Computed values

Formula	Space group	System	Theory	Remark	Result
ZrTiV4Mo6	C2/m	-	GGA-PBEsol	-	lowest q = 0 optical phonon frequency ν_opt (minus sign if imaginary) 135.4 cm-1
Zr2TaIr	P42/mmc	on the lattice of Ti2TaIr	r²SCAN	-	electrical resistivity at 300 K 33.8 μΩ·cm
Ag2ZnSnS4	I-4	-	PET-MAD-S 1.6 (machine-learned potential)	-	mean atomic volume 23.0 Å^3/atom
TiIrRhIn	I4̄m2	-	SCAN+rVV10	-	enthalpy of formation -0.77 eV/atom
TiNbCN	R3̄m	-	PET-OMAD-S (machine-learned potential)	-	enthalpy of formation -1.22 eV/atom
Hf₂GeS₄Se₂	Cm	-0.5% strain applied along the [010] axis	r2SCAN+D3(BJ)	without LO-TO splitting	highest Γ-point phonon frequency 361 cm-1
BiSF	P6₃mc	-	HSE	-	computed lowest direct band-gap energy E_dir 2.671 eV
AgAu2TeSe3Cl	Cm	-	AK13	-	hole effective mass mh* harmonically averaged over directions 0.638 m_e